DFT results

Calculations on an In atom (bonded to 6 O; 2.71 Å from the defect) at interstitial H (charge +1; as a hydroxyl; nearest metals Zn at 2.3 Å, Zn at 2.5 Å, In at 2.5 Å, In at 2.7 Å and In at 2.9 Å) in amorphous phase of In-Ga-Zn-O with 5:1:6 cation stoichiometry with DFT-r2SCAN (remark: not checked against measurements; a learned potential made the glass; without the cell's charged background, about 0.2 eV higher per unit of positive charge; with the core hole its sign may differ) yield an initial-state In 1s binding-energy shift (relative to its element's mean in the defect-free film) of -0.34 eV and an initial-state In 1s binding-energy shift (relative to the same atom without the defect) of 0.28 eV.